Simulation summary

Within r2SCAN on r2SCAN+rVV10 geometries, intact adsorbed SiMe3Cl on Mo(110)-(2×1) with 0.5 ML of O in threefold hollow sites (surface coverage 0.89 nm⁻²) (remark: at best metastable, as a reacted form is lower) is found to have a work function with the adsorbate of 3.98 eV.